Calculated properties

monoclinic IrSr2BaO6 (C2/m, No. 12) | r²SCAN (remark: doubtful: two programs disagree under PBEsol) | energy of mixing ΔE_mix (reference states: Ba3IrO6 and Sr3IrO6, both in space group C2/m): 62.04 meV atom⁻¹